AlV4Se8 (space group F-43m)
functional: r2SCAN
ratio of bulk modulus to shear modulus: 1.65
P-wave velocity V_P: 4.77 km s⁻¹
v_t: 2.76 km s⁻¹
average speed of sound: 3.06 km s⁻¹
Debye temperature: 334 K
minimum phonon thermal conductivity: 0.77 W/(m K)

ZnBaOTe (space group P6_3mc)
functional: r²SCAN+rVV10
ratio of bulk modulus to shear modulus: 2.45
P-wave velocity V_P: 3.72 km s⁻¹
v_t: 1.91 km s⁻¹
average speed of sound: 2.14 km s⁻¹
Debye temperature: 217 K
minimum phonon thermal conductivity: 0.49 W/(m K)